Computed values

formula; symmetry; case; method; result
cubic Laves phase Be₂Ta; -; point defect Cu_{Ta}, 1 in 8; r²SCAN+SOC; mean density of states in a window of roughly ±0.4 eV centred on EF 0.497 states/eV per atom
AuSb2; Pa-3; -; GGA-PBE; mean density of states in a window of roughly ±0.4 eV centred on EF 0.440 states/eV per atom
shandite-type Co₃Sn₂S₂; -; neutral point defect S_{Co}, 28-atom cell; r²SCAN+rVV10; "mean density of states in a window of roughly ±0.4 eV centred on EF 0.325 states/eV per atom; spin polarisation of the electronic states near the Fermi level 50.44 %; net spin magnetisation per cell 5.029 μB; maximum site-projected spin moment 0.746 μB"
HfZrW₃Ti₃Si₈; Pmm2, No. 25; -; GGA-PBE; mean density of states in a window of roughly ±0.4 eV centred on EF 0.546 states/eV per atom